Computed values

1. Si(111), with one F on each top Si atom, etch step (*Si)2SiF2 + H2O(g) → (*Si)SiF2(OH) + *SiH (H2O breaking the Si-Si back bond; once the site has reacted with 1 F2), 1.15 nm² cell: HSE06-D3(BJ)//r2SCAN+rVV10 (remark: an adsorbed atom starts beneath the surface; its k-points omit Γ, so the gap may be too wide; the saddle covers only a later part of the step) calculated gap of the thin slab with its surface states (at the transition state) 1.34 eV
2. α-cristobalite SiO<sub>2</sub>(101) surface with a coverage of 4.9 F/nm², etch step (*O)3SiF + FNO(g) → (*O)2SiF2 + *ONO (FNO breaking the Si-O back bond), 1.63 nm² surface cell: HSE06-D3(BJ)//r2SCAN+rVV10 calculated gap of the thin slab with its surface states (before the step) 8.23 eV, highest occupied level of the slab (before the step, relative to vacuum) -10.3 eV, lowest unoccupied level of the slab (before the step, relative to vacuum) -2.07 eV, calculated gap of the thin slab with its surface states (with the products adsorbed) 4.86 eV
3. a-Si<sub>3</sub>N<sub>4</sub> with 4.3 NH<sub>2</sub>/nm² and 4.3 NH/nm², etch step (*N)3Si(NH2) + H2O(g) → (*N)3Si(OH) + NH3(g) (H2O replacing NH2), surface Si with pre-reaction bonds to N of 1.72, 1.75, 1.77 and 1.77 Å, of which the 1.72 Å one breaks, lateral cell area 1.16 nm²: r2SCAN+rVV10 (remark: its edge-sharing tetrahedra may be unusually reactive; one patch of a glass that a learned potential made; one site of one small amorphous model; the surface is metastable, as it has a lower form) calculated gap of the thin slab with its surface states (after the step, with any gaseous product gone) 3.82 eV